First-principles data

When Nb15Ti (No. 221) is calculated with HISS (remark: without LO-TO splitting), the top zone-centre optical mode is 219 cm-1.

When CdCu2SiSeS3 (No. 1) is calculated with r2SCAN, the volumetric mass density is 4.598 g/cc, the avg. NN distance r_NN is 2.255 angstrom, the a-axis lattice constant is 5.413 angstrom, the cell length b is 5.437 angstrom, the unit-cell parameter c is 6.618 angstrom and the Si-site bond length averaged over the 4 nearest neighbours is 2.190 angstrom.

We ran MEAM (force field) on hcp Ni ((10-10) plane strained biaxially by -3%, remaining dimensions unchanged) and found that its E(ε) − E(0) is 29.93 meV/atom and its mean in-plane normal stress in the tension-positive convention is -15.81 GPa.

We ran HSE06 on LuY3La2O9 (No. 156) (-0.8% isotropic strain within the (10-10) plane) and found that its calculated minimum direct energy gap is 5.538 eV, its E(ε) − E(0) is 0.558 meV/atom and its mean in-plane normal stress in the tension-positive convention is -0.714 GPa.

When Ag2Mg2Sr3Sb4 (No. 164) is calculated with BLYP, the electron effective mass m* is 0.27 m_0.

When ZnRh7 (No. 225) is calculated with PBEsol (remark: without LO-TO splitting), the top zone-centre optical mode is 266 cm-1.

When Ni2RhCr (No. 22) is calculated with LAK, the DOS near E_F (about ±0.4 eV) is 0.978 states/eV per atom, the spin polarisation in the vicinity of the Fermi level is -27.28 % and the maximum local spin moment is 3.049 Bohr magnetons.

When NbVO5 (No. 129) (uniaxially strained by -0.75% along [100]) is calculated with MN12-SX, the calculated VBM–CBM gap is 3.12 eV.